First-principles data

[r2SCAN meta-GGA] bixbyite In2O3 (space group Ia-3), interstitial O, charge 0, atom: O with 1 O at 1.50 Å and 2 In at 2.09 to 2.16 Å, part of the defect: net Bader charge on O in the ground state = -0.69 e, Bader charge difference Δq of O (defective minus pristine crystal) = 0.60 e